Simulation summary

the pathway for As(NH2) insertion into the H3Si-SiH3 bond was studied in CCSD(T) at the basis limit, where its energy barrier of the insertion reaction equals 10.66 kJ/mol, its ΔrE equals -200.01 kJ/mol and its singlet–triplet gap of the inserting species equals -19.38 kJ/mol. the insertion channel of the Al(OH) + H3Sn-F reaction was studied in OrbMol (a learned potential, on PBE0 structures), where its energy barrier of the insertion reaction equals -26.75 kJ/mol and its ΔrE equals -154.55 kJ/mol. Within OrbMol (a learned potential, on PBE0 structures), the insertion of CHF into H3C-SiF3 is found to have an energy barrier of the insertion reaction of 143.69 kJ/mol, a ΔrE of -308.76 kJ/mol and a singlet–triplet gap of the inserting species of 65.71 kJ/mol. the insertion of SiH(NH2) into H3C-SiH3 was studied in MP2 (PySCF), where its energy barrier of the insertion reaction equals 103.77 kJ/mol and its singlet–triplet gap of the inserting species equals 160.06 kJ/mol. Within ωB97M-V (PySCF, def2-TZVPD), the insertion of SiH2 into H3Si-SiH2CH3 is found to have an energy barrier of the insertion reaction of 1.25 kJ/mol, a ΔrE of -221.17 kJ/mol and a singlet–triplet gap of the inserting species of 102.63 kJ/mol. Within HSE06 (PySCF), the pathway for BCl insertion into the H3Si-SiH3 bond is found to have an energy barrier of the insertion reaction of 35.30 kJ/mol, a ΔrE of -233.99 kJ/mol and a singlet–triplet gap of the inserting species of 203.46 kJ/mol. the insertion of CFI into H3C-SiCl3 was studied in OrbMol (a learned potential, on PBE0 structures), where its energy barrier of the insertion reaction equals 45.80 kJ/mol, its ΔrE equals -256.27 kJ/mol and its singlet–triplet gap of the inserting species equals 116.46 kJ/mol. the insertion of AlBr into H3C-SiH3 was studied in OrbMol (a learned potential, on PBE0 structures), where its energy barrier of the insertion reaction equals 185.71 kJ/mol, its ΔrE equals -63.12 kJ/mol and its singlet–triplet gap of the inserting species equals 117.28 kJ/mol. Within HSE06 (Psi4), the pathway for SiHCl insertion into the H3Si-SiH3 bond is found to have an energy barrier of the insertion reaction of 11.87 kJ/mol, a ΔrE of -191.75 kJ/mol and a singlet–triplet gap of the inserting species of 121.16 kJ/mol. the insertion of Al(OH) into H3Si-SnH3 was studied in OrbMol (a learned potential, on PBE0 structures), where its energy barrier of the insertion reaction equals 104.52 kJ/mol and its ΔrE equals -11.95 kJ/mol. Within CCSD(T) (PySCF, basis: jun-cc-pV(T+d)Z, threshold: 3e-05), the pathway for CF(OH) insertion into the H3Si-SiH3 bond is found to have an energy barrier of the insertion reaction of 71.31 kJ/mol, a ΔrE of -158.38 kJ/mol and a singlet–triplet gap of the inserting species of 235.47 kJ/mol. the pathway for SiCl(SiH3) insertion into the H3Si-SnH3 bond was studied in OrbMol (a learned potential, on PBE0 structures), where its energy barrier of the insertion reaction equals 20.75 kJ/mol, its ΔrE equals -192.85 kJ/mol and its singlet–triplet gap of the inserting species equals 107.79 kJ/mol. Within OrbMol (a learned potential, on PBE0 structures), the pathway for AlCl insertion into the H3Si-SiF3 bond is found to have an energy barrier of the insertion reaction of 123.73 kJ/mol, a ΔrE of -50.73 kJ/mol and a singlet–triplet gap of the inserting species of 100.79 kJ/mol. the pathway for CHF insertion into the H3C-GeH3 bond was studied in CCSD(T) at the basis limit, where its energy barrier of the insertion reaction equals 46.60 kJ/mol, its ΔrE equals -330.83 kJ/mol and its singlet–triplet gap of the inserting species equals 66.52 kJ/mol. the pathway for SnCl2 insertion into the H3Si-SiH3 bond was studied in r2SCAN (PySCF), where its energy barrier of the insertion reaction equals 145.12 kJ/mol, its ΔrE equals -20.92 kJ/mol and its singlet–triplet gap of the inserting species equals 255.11 kJ/mol. the insertion of CCl(SH) into H3C-SiH3 was studied in OrbMol (a learned potential, on PBE0 structures), where its energy barrier of the insertion reaction equals 65.62 kJ/mol, its ΔrE equals -243.21 kJ/mol and its singlet–triplet gap of the inserting species equals 101.99 kJ/mol. Within ωB97M-V (PySCF), the pathway for Al(CH3) insertion into the H3C-SiH3 bond is found to have an energy barrier of the insertion reaction of 132.27 kJ/mol, a ΔrE of -102.18 kJ/mol and a singlet–triplet gap of the inserting species of 222.65 kJ/mol. the insertion of In(SH) into H3Si-SiH3 was studied in CCSD(T) at the basis limit, where its energy barrier of the insertion reaction equals 159.14 kJ/mol, its ΔrE equals -11.88 kJ/mol and its singlet–triplet gap of the inserting species equals 267.49 kJ/mol. the insertion of BCl into H3Si-GeH3 was studied in OrbMol (a learned potential, on PBE0 structures), where its energy barrier of the insertion reaction equals 52.45 kJ/mol, its ΔrE equals -207.83 kJ/mol and its singlet–triplet gap of the inserting species equals 203.64 kJ/mol. Within CCSD(T) (PySCF, jul-cc-pV(D+d)Z), the insertion of Al(SH) into H3Si-SiH3 is found to have an energy barrier of the insertion reaction of 132.19 kJ/mol, a ΔrE of -78.99 kJ/mol and a singlet–triplet gap of the inserting species of 226.71 kJ/mol. Within MP2 (PySCF), the insertion channel of the SiHF + H3Si-Cl reaction is found to have an energy barrier of the insertion reaction of 11.93 kJ/mol and a ΔrE of -203.00 kJ/mol. Within HSE06 (Psi4), the pathway for SiHCl insertion into the H3C-SnH3 bond is found to have an energy barrier of the insertion reaction of 33.68 kJ/mol, a ΔrE of -235.78 kJ/mol and a singlet–triplet gap of the inserting species of 121.16 kJ/mol. the pathway for Si(SiH3)2 insertion into the H3C-SiH3 bond was studied in OrbMol (a learned potential, on PBE0 structures), where its energy barrier of the insertion reaction equals 27.72 kJ/mol, its ΔrE equals -214.13 kJ/mol and its singlet–triplet gap of the inserting species equals 49.35 kJ/mol. Within MP2 (PySCF), the insertion of GeH(CH3) into H3C-SiH3 is found to have an energy barrier of the insertion reaction of 66.72 kJ/mol, a ΔrE of -154.02 kJ/mol and a singlet–triplet gap of the inserting species of 113.83 kJ/mol.